- tetragonal rutile tin(IV) oxide, gallium at the tin position neighboring the hydrogen interstitial (Ga_{Sn}–Hᵢ), most favourable atomic arrangement for each defect charge: DD-r2SCAN (remark: not checked against measurements) lowest principal elastic dipole moment at charge 0 (positive sign: defect expands the lattice) -9.2 eV, second-largest principal component of the elastic dipole tensor for charge state 0 (positive if the defect expands the lattice) -7.0 eV, largest principal value of the elastic dipole tensor in charge state 0 (positive for lattice expansion) 4.3 eV
- amorphous phase of InGaZnO₄ (270 K/ps quench), Zn atom (bonded to 4 O; 3.79 Å from the defect) at an O vacancy (charge 0; the missing O was bonded to 2 In and 1 Ga; nearest metals In at 1.7 Å, In at 1.8 Å, Ga at 2.4 Å, Ga at 3.5 Å and In at 3.7 Å): LAK on r2SCAN geometries (remark: such values missed their lab check; a learned potential made the glass; includes a lasting rearrangement of the glass) ⁶⁷Zn quadrupolar coupling constant C_Q 21.1 MHz
- FE ZrO₂(111) (Pca2_1) between (111)-oriented platinum plates with no voltage across them, 6 cation planes thick, fcc Pt strained to fit the film, abrupt single-domain model, polarization counted from cubic fluorite, at the interface that the polarization points away from: r2SCAN+rVV10 (remark: not checked against measurements) O(film)–Pt(electrode) contacts per unit interface area 6.6 per nm², minimum distance between O in the film and Pt in the electrode 2.01 Å, mean contact distance between the film's oxygen and the electrode's platinum atoms 2.09 Å, Zr(film)–Pt(electrode) contacts per unit interface area 21.9 per nm², minimum distance between Zr in the film and Pt in the electrode 3.07 Å, mean contact distance between the film's zirconium and the electrode's platinum atoms 3.40 Å
- gas-phase reaction SiMe3(NMe2) + NH3 → SiMe3(NH2) + HNMe2: ωB97M-V//PBE0-D3(BJ) (remark: not checked against measurements; the barrier from the reactants' complex may be much higher) enthalpy of activation at 298 K (one step, relative to separated reactants) 133.1 kJ/mol, single-step Gibbs energy of the transition state relative to separated reactants at 298 K and 1 bar 184 kJ/mol, single-step Gibbs energy of the transition state relative to separated reactants at 500 K and 1 bar 218 kJ/mol, single-step Gibbs energy of the transition state relative to separated reactants at 700 K and 1 bar 251 kJ/mol
- cubic Y2O3 [Ia-3], vacancy of Y, charge -2, spin 1/2, on the Y site with 6 O at a mean 2.28 Å, about C1 symmetry, nucleus: Y with 6 O at 2.11 to 2.41 Å, 2.41 Å from the atom with the most spin: r2SCAN on HSE06 geometries (remark: this charge is never the stable one; the isotropic part lacks core polarization) isotropic hyperfine constant a of yttrium-89 5.44 MHz, ⁸⁹Y dipolar hyperfine coupling constant T (A∥ = A_iso + 2T) -0.90 MHz
- tetragonal WSi₂ (tungsten silicide) [I4/mmm, tetragonal], Na dissolved, chemical potentials bounded by the elemental phases or spontaneous vacancy formation, competing compounds not considered: r²SCAN (remark: not checked against measurements; may not be converged with the cell's size; this route is in doubt) equilibrium Ea for interstitial diffusion from the ground-state site, W-rich 7.49 eV, equilibrium Ea for interstitial diffusion from the ground-state site, Si-rich 7.03 eV
- aq. HO₂⁻ oxidation of Si(SiH₃)₂(OH)-GeH₃ (Si-Ge bond, cluster model for SiGe), extra explicit H2O: 3, etchant: 1 mol/L, reaction type: multistep oxidation: ωB97M-V/SMD//B3LYP-D4 (remark: this method missed its lab check; the change with temperature is unreliable; ωB97M-V's barriers for Ge and SiGe are far above those from measured etch rates) maximum Gibbs energy rise from the reactants or any minimum to a later transition state at 80 °C 30.5 kJ/mol, log10 of the per-bond transition state theory rate in s⁻¹ at 80 °C in 1 M etchant 8.4
- CF₄/hydroxylated α-Al₂O₃(0001), bridging OH density 15.3 nm⁻², intact molecule, surface coverage 0.73 nm^-2: ωB97M-V//r2SCAN+rVV10 (remark: not checked against measurements) adsorption energy E_ads (negative = exothermic) -0.27 eV
- molybdenum (321) surface with adsorbed SiH₃, surface cell area 1.11 nm²: rev-vdW-DF2 (remark: at best metastable in rev-vdW-DF2) work function Φ at 6.3 nm⁻² 4.71 eV, Bader net charge per adsorbed species (mean) at 6.3/nm² -0.42 e
- amorphous SiO₂ with a methylated surface, used as a model of SiOCH, having 2.8 Si-CH₃ and 1.4 OH per square nanometer, reaction OH* + toluidine → C7H8N* + H2O (toluidine = p-toluidine), 1.45 nm² supercell: rev-vdW-DF2//r2SCAN+rVV10 (remark: r2SCAN+rVV10 missed its lab check on barriers; one patch of a glass that a learned potential made; the slab may have a lower form) Ea from the adsorbed state 1.91 eV, transition-state level, with the zero of energy at the separated reactants 0.91 eV
- solution-phase reaction HF + SiH(OH)(SiH₃)(OSiH₃) → SiF(OH)(SiH₃)(OSiH₃) + H₂ (solvent: water), 1 M undissociated species in pure water, implicit solvent only: DLPNO-CCSD(T)/CBS//B3LYP-D4 plus ωB97M-V/SMD solvation (remark: checked against only a few measurements; the continuum hydrates HF too weakly) ΔrG(25 °C) -125.9 kJ/mol
- clean (0001) facet of Ru, reaction [C2H3O2]* + HfCp(OMe)3 → OMe* + [C2H3O2]Hf(C5H5)(OMe)2* (HfCp(OMe)3 = (cyclopentadienyl)trimethoxohafnium) at a full inhibitor layer of acetic acid (bound by AcOH → C2H3O2* + ½ H2; 7.6 per nm²), less one molecule per cell,, lateral cell area 1.57 nm², under 10 Pa of gas: transition-state theory on r2SCAN+rVV10 (remark: not checked against measurements; from a constrained structure, not a true saddle; with estimated vibrations) log10 of the prefactor of the reaction from the adsorbed state in s⁻¹ at 250 °C 8.4, log10(k/s⁻¹) from the adsorbed state at 250 °C 0.8
- organosilicate glass (SiCOH) with one methyl group to three Si (modelled as Si30C10O55H30), reaction Si-O + HCl → Si-Cl + H-O of one molecule with one Si-O bond, mean over 3 typical bonds: r2SCAN+rVV10 (remark: barely checked against measurements; the glass is a bond-switching model; probably about 0.2 eV too low, to judge by coupled cluster on molecules; at some sites a higher saddle may lie on the way) transition state energy ETS (referenced to the free gas and pristine glass) 1.46 eV, activation energy relative to the molecule's lowest-energy state next to the bond 1.55 eV
- reaction Rh(C2H4)2Cp(g) + 9 O2(g) → Rh(s) + 9 CO2(g) + 13/2 H2(g): CCSD(T) with measured sublimation enthalpies reaction enthalpy at 298 K -39.13 eV
- clean Cu(100) single-crystal surface, ordered monolayer of the thiol C12H26S (R-SH → RS* + ½ H2, R = dodecyl), packing density 4.51 molecules/nm², 2 per supercell: BEEF-vdW on rev-vdW-DF2 geometries (remark: not checked against measurements; without the metal adatoms that real thiolates bind) average reaction energy per adsorbate (uncoated surface and gas as reference, negative = favourable) -1.82 eV
- polar Pca2₁ ZrO₂ with cation-site fractions of 3.12% Y and 3.12% Nb, zero external stress, one special quasi-random Zr₃₀YNbO₆₄ cell, domain-wall-free switching with interchange of the spacer and polar layers: HSE06 on r2SCAN+rVV10 geometries (remark: the band's highest image may be no saddle; another path to the same state is lower) calculated electronic band gap (at the transition state) 5.2 eV